{"formula": "gaseous RuBr2(CO)⁻", "case": "doublet, anion of: dibromo(carbonyl)ruthenium", "xc": "ωB97X-D3(BJ)", "zero-point energy E_ZP [eV]": 0.265, "smallest harmonic wavenumber [cm⁻¹]": 65, "highest normal-mode frequency (harmonic) [cm⁻¹]": 1996}
{"formula": "In-Ga-O in the amorphous phase (In:Ga at. ratio 2:1)", "case": "O atom (bonded to 1 In and 2 Ga at 1.86 to 2.15 Å), sample 1, generated by quenching, no defect introduced", "xc": "LAK on r2SCAN geometries", "remark": "such values missed their lab check; a learned potential made the glass", "¹⁷O quadrupole coupling C_Q (eQV_zz/h) [MHz]": 5.21}